DFT results

DFT (r2SCAN) run on WMoIr3Co3 in P-6m2, Mn on the Co site, 1 in 9 finished: length of lattice vector a = 5.378 Å, cell length c = 4.278 Å, average distance from the impurity site to the 12 nearest atoms = 2.689 Å, lattice volume change on a per-atom basis = 0.821 %
hybrid DFT (HSE06) run on (010) Ti5In surface in Cmmm, 12.5 Å film (remark: doubtful: it includes the strain energy of another functional's geometry) finished: surface formation energy = 2.25 J/m²
DFT-LDA run on (010) Pt6Cu5Al surface in Cmmm, 11.7 Å film finished: electronic DOS in a window of about ±0.2 eV centered on the Fermi energy = 0.499 states/eV per atom
DFT (PBEsol) run on Ca2Pd2Bi in C2/c finished: volume = 22.8 Å^3/atom
DFT (PBEsol) run on Ta4Al5 in I4/mmm, Pb substituting for Al (next to 8 Al and 4 Ta), 1 in 15 finished: electronic DOS in a window of about ±0.4 eV centered on the Fermi energy = 0.466 states/eV per atom
hybrid DFT (HSE06) run on V5Mo7 in C2/m finished: calculated E_g = 0.00 eV
DFT-LDA run on Y5SiSe5 in P-1, neutral Y vacancy (site 2 of 3), 33-atom cell finished: electronic DOS in a window of about ±0.4 eV centered on the Fermi energy = 0.142 states/eV per atom
DFT (PBEsol) run on (100) SnGe2 surface in C2/m, 9.0 Å film, hydrogen-capped finished: ionization energy = 4.65 eV
TASK run on MoReS4, ultrathin sheet finished: EA = 4.27 eV
DFT (r2SCAN) run on (101) Mg5Pd surface in P4/mmm, 12.4 Å film finished: vacuum work function = 3.59 eV
DFT (PBEsol) run on (100) EuZnSbF surface in P4/nmm, 8.5 Å film finished: maximum atom-resolved spin moment = 6.724 μ_B
DFT (PBEsol) run on AgCu2AlS4 in I-42m, Cd on the Al site, 1 in 4 finished: electronic DOS in a window of about ±0.4 eV centered on the Fermi energy = 0.629 states/eV per atom
hybrid DFT (HSE06) run on (11-20) magnesium carbodiimide surface in P6_3/mmc, 6.5 Å film finished: calculated minimum direct band gap = 4.674 eV
MS0 run on (010) Ba2GaSnAs surface in P2_1/m, 9.2 Å film finished: EA = 3.02 eV
hybrid DFT (HSE06) run on (100) HfCoAs surface in Pnma, 9.6 Å film (remark: doubtful: it includes the strain energy of another functional's geometry) finished: surface formation energy = 2.23 J/m²
r2SCAN+D3(BJ) run on AlGa3S4I4 in Cm finished: average nearest-neighbor distance around Ga (CN = 4) = 2.368 Å, average nearest-neighbor distance around Al (CN = 4) = 2.343 Å
hybrid DFT (HSE06) run on Fe4Ni5 in I4/mmm, (100) surface, 15.0 Å film finished: vacuum work function = 4.18 eV
vdW-DF3-opt1 run on skippenite (Bi2Se2Te) in R-3m, Si substituting for Te, 1 in 7 (remark: doubtful: it includes the strain energy of another functional's geometry) finished: substitution energy E_sub = 2.64 eV
hybrid DFT (HSE06) run on Sc4TiN5 in I4/mmm, neutral Sc vacancy (site 1 of 2), 50-atom cell, from the pure elements (remark: doubtful: it includes the strain energy of another functional's geometry) finished: formation energy E_f = 6.19 eV
vdW-DF-cx run on Cu3Mo2O9 in P-1, H substituting for O (site 3 of 9), 1 in 18 (remark: doubtful: it includes the strain energy of another functional's geometry) finished: substitution energy E_sub = 2.59 eV
hybrid DFT (HSE06) run on (110) Pb3SnS2Se2 surface in P4/mmm, 11.9 Å film finished: ionization energy = 4.67 eV
MACE-MPA-0 (machine-learned potential) run on Y2Cu2GeSn in P3m1 finished: single-crystal elastic constant C44 = 64.03 GPa, Poisson's ratio (Hill) = 0.240, polycrystalline longitudinal sound velocity = 4.779 km/s, polycrystalline shear wave velocity = 2.796 km/s, Debye temperature (elastic) = 337.1 K
hybrid DFT (HSE06) run on V4N3 in I4/mmm, (100) surface, 6.1 Å film (remark: doubtful: it includes the strain energy of another functional's geometry) finished: surface formation energy = 1.56 J/m²
hybrid DFT (HSE06) run on SrCuCo2F8 in Cmmm, (010) surface, 7.2 Å film finished: EA = 4.94 eV
DFT (PBEsol) run on UCu2Si2 in P4/nmm finished: length of lattice vector a = 3.996 Å, cell length c = 9.520 Å
SG4 run on (10-10) Mg4Au3In surface in R-3m, 6.8 Å film (remark: doubtful: the cells may differ in a second way, such as a distortion that only some of them made, so their differences needn't come from the stated change) finished: vacuum work function = 3.80 eV
DFT (r2SCAN) run on (110) CoPt2Pd surface in P4/mmm, 3.8 Å film finished: electronic DOS in a window of about ±0.2 eV centered on the Fermi energy = 1.081 states/eV per atom, maximum atom-resolved spin moment = 2.357 μ_B
r2SCAN50 run on BaMnZnSe3 in Cmcm, S on the Se site (6-fold site), 1 in 18 (remark: not the ground state) finished: calculated maximum bandgap in the neighbourhood of the Fermi energy = 4.691 eV, calculated E_LUMO − E_HOMO = 4.691 eV, total magnetic moment per cell = 30 μ_B, maximum atom-resolved spin moment = 4.647 μ_B
MACE-MPA-0 (machine-learned potential) run on ZrSn2O6 in P-31m, neutral native Sn interstitial, 27-atom cell, from the pure elements finished: formation energy E_f = 4.94 eV
PET-MAD-S 1.6 (machine-learned potential) run on silver orthoarsenate in P-43n, W on the As site, 1 in 4 finished: substitution energy E_sub = -2.65 eV
DFT (PBEsol) run on KLiMnCl6 in P312 finished: maximum atom-resolved spin moment = 2.762 μ_B
DFT (r2SCAN) run on Li5NBr2 in Immm, neutral Br antisite on the N site, 40-atom cell, from the pure elements finished: formation energy E_f = 2.37 eV